Calculated properties

rigid-ion Morse (force field) run on SnSiO4 [Cc], +1.2% uniaxial strain along [010] (remark: doubtful: it relaxed to a cell whose proportions differ from the given one's by over 8%) finished: energy relative to the unstrained cell = 0.541 meV/atom, uniaxial stress, positive in tension = 0.881 GPa
PET-OMat-S (machine-learned potential) run on TaSi5C6 [P3m1], -2.4% biaxial strain in the (11-20) plane finished: energy relative to the unstrained cell = 20.19 meV/atom, mean in-plane stress, positive in tension = -12.43 GPa
MACE-MPA-0 (machine-learned potential) run on SrSnHf2O6 [Pmm2] finished: formation energy = -3.09 eV per atom
revTPSS run on GeBiAsTe4 [I-4m2] finished: calculated band gap = 0.00 eV